Q: What does B2GP-PLYP-D3(BJ)//ωB97X-D3(BJ) give for the gas-phase dissociative electron attachment e⁻ + Cu(NH2)(acac) → Cu(NH2) + acac⁻ (acac: acetylacetonato) (remark: not checked against measurements; the double hybrid and the other functionals disagree)?
A: The 0 K thermochemical threshold energy is -0.16 eV.

Task: estimate the B2GP-PLYP-D3(BJ)//ωB97X-D3(BJ) result for the loss of I⁻ from BClI on gas-phase electron attachment to leave neutral BCl (remark: not checked against measurements).
Answer: 0 K thermochemical threshold energy -0.95 eV

Task: estimate the ωB97M-V//ωB97X-D3(BJ) result for the gas-phase dissociative electron attachment e⁻ + MoBr → Mo + Br⁻ (remark: not checked against measurements).
Answer: 0 K thermochemical threshold energy -0.02 eV

Task: estimate the ωB97M-V//ωB97X-D3(BJ) result for the gas-phase dissociative ionization e⁻ + ZrF2(NMe2) → ZrF2 + NMe2⁺ + 2 e⁻ (remark: not checked against measurements; a ground state's spin is unsure; the ion is taken intact, though it has a lower isomer).
Answer: 0 K thermochemical threshold energy 12.94 eV

Task: estimate the PBE0-D3(BJ)//ωB97X-D3(BJ) result for the gas-phase DEA reaction e⁻ + GaS → Ga⁻ + S (remark: not checked against measurements; an atom's spin-orbit lowering may be too small).
Answer: 0 K thermochemical threshold energy 3.28 eV

Task: estimate the ωB97M-V//ωB97X-D3(BJ) result for gas-phase CoCl⁺ production via e⁻ + CoCl(NH2) → CoCl⁺ + NH2 + 2e⁻ (remark: not checked against measurements).
Answer: 0 K thermochemical threshold energy 12.02 eV

Task: estimate the B2GP-PLYP-D3(BJ)//ωB97X-D3(BJ) result for the gas-phase dissociative ionization e⁻ + SbMe2(NHMe) → SbMe(NHMe)⁺ + CH3 + 2 e⁻ (remark: not checked against measurements).
Answer: 0 K thermochemical threshold energy 8.85 eV

Task: estimate the r2SCAN-D4//ωB97X-D3(BJ) result for H-atom loss on electron ionization of gaseous HOCO (products: CO2⁺ + H + 2 e⁻) (parent molecule: hydroxyformyl radical) (remark: not checked against measurements).
Answer: 0 K thermochemical threshold energy 13.55 eV

Q: What does ωB97M-V//ωB97X-D3(BJ) give for the gas-phase dissociative electron attachment e⁻ + BMe2(NHMe) → BMe2 + NHMe⁻ (remark: not checked against measurements)?
A: The 0 K thermochemical threshold energy is 5.23 eV.

Q: What does B2GP-PLYP-D3(BJ)//ωB97X-D3(BJ) give for the gas-phase dissociative ionization e⁻ + Ti(tBu)Cl3 → TiCl3⁺ + tBu + 2 e⁻ (remark: not checked against measurements)?
A: The 0 K thermochemical threshold energy is 10.95 eV.

Q: What does B2GP-PLYP-D3(BJ)//ωB97X-D3(BJ) give for the ionizing collision of an electron with a free OsBr2 molecule producing OsBr + Br⁺ + 2e (remark: not checked against measurements; includes a large, rough spin-orbit shift)?
A: The 0 K thermochemical threshold energy is 15.23 eV.

Q: What does B2GP-PLYP-D3(BJ)//ωB97X-D3(BJ) give for the gas-phase dissociative electron attachment e⁻ + GeMeF2 → GeF2 + CH3⁻ (remark: not checked against measurements)?
A: The 0 K thermochemical threshold energy is 1.03 eV.